Computed values

At the MACE-MPA-0 (machine-learned potential) level, FeCo4Ni2 in #160 shows a bulk modulus of 178 GPa.